Compound & System & Functional & Remark & IR intensity per cell with the field normal to the surface [km/mol] \\
\hline
α-cristobalite SiO$_2$(101) with a surface NH$_2$ density of 4.9 nm⁻² & band of the antisymmetric N-H stretch of weakly hydrogen-bonded NH2 bonded to Si (2 modes per cell) at the reacting site after the step N-H* + HfCl4 → N-HfCl3* + HCl, cell area 1.6 nm² & HSE06-D3(BJ) & not checked against measurements; one of several forms of this termination; the product may have lower forms & 11 \\